DFT results

With GFN1-xTB (tight binding), we obtain for HgPb₃Se₄ [P4/mmm, #123] an elastic constant C44 of 18.58 GPa, a Poisson's ratio (Voigt–Reuss–Hill average) of 0.288, a polycrystalline longitudinal sound velocity of 3.951 km s⁻¹, a S-wave velocity of the polycrystalline material of 2.156 km s⁻¹ and an elastic Debye temperature θ_D of 243.4 K.
Calculations on Ca2AgZn3 [R-3m] with MACE-MPA-0 (machine-learned potential) yield an elastic constant C44 of 22.20 GPa, a Poisson's ratio (Voigt–Reuss–Hill average) of 0.291, a polycrystalline longitudinal sound velocity of 3.846 km s⁻¹, a S-wave velocity of the polycrystalline material of 2.087 km s⁻¹ and an elastic Debye temperature θ_D of 251.5 K.
With MACE-MPA-0 (machine-learned potential), we obtain for ordered Cs₁.₅Li₁.₅Bi [R3̄m, #166] an elastic constant C44 of 6.99 GPa, a Poisson's ratio (Voigt–Reuss–Hill average) of 0.354, a polycrystalline longitudinal sound velocity of 2.003 km s⁻¹, a S-wave velocity of the polycrystalline material of 0.953 km s⁻¹ and an elastic Debye temperature θ_D of 91.54 K.
With PET-OMat-S (machine-learned potential), we obtain for Fe₂Ba₃S₆ [I4/mmm, #139] (remark: not the ground state) an elastic constant C44 of 14.83 GPa, a Poisson's ratio (Voigt–Reuss–Hill average) of 0.294, a polycrystalline longitudinal sound velocity of 4.042 km s⁻¹, a S-wave velocity of the polycrystalline material of 2.184 km s⁻¹ and an elastic Debye temperature θ_D of 246.7 K.
With PET-MAD-S 1.6 (machine-learned potential), we obtain for BaPdAlGa [R3m] an elastic constant C44 of 17.11 GPa, a Poisson's ratio (Voigt–Reuss–Hill average) of 0.314, a polycrystalline longitudinal sound velocity of 4.066 km s⁻¹, a S-wave velocity of the polycrystalline material of 2.116 km s⁻¹ and an elastic Debye temperature θ_D of 240.5 K.
With r2SCAN, we obtain for BiAuCaSr [F4̄3m, #216] an elastic constant C44 of 13.44 GPa, a Poisson's ratio (Voigt–Reuss–Hill average) of 0.292, a polycrystalline longitudinal sound velocity of 3.035 km s⁻¹, a S-wave velocity of the polycrystalline material of 1.644 km s⁻¹ and an elastic Debye temperature θ_D of 176.8 K.
With MACE-MPA-0 (machine-learned potential), we obtain for Hf₂FeLiO₆ [R3, #146] an elastic constant C44 of 44.73 GPa, a Poisson's ratio (Voigt–Reuss–Hill average) of 0.309, a polycrystalline longitudinal sound velocity of 5.190 km s⁻¹, a S-wave velocity of the polycrystalline material of 2.729 km s⁻¹ and an elastic Debye temperature θ_D of 400.8 K.
With PBEsol, we obtain for In₂Al₂AsBi₃ [P4̄m2, #115] an elastic constant C44 of 23.14 GPa, a Poisson's ratio (Voigt–Reuss–Hill average) of 0.320, a polycrystalline longitudinal sound velocity of 3.262 km s⁻¹, a S-wave velocity of the polycrystalline material of 1.677 km s⁻¹ and an elastic Debye temperature θ_D of 175.8 K.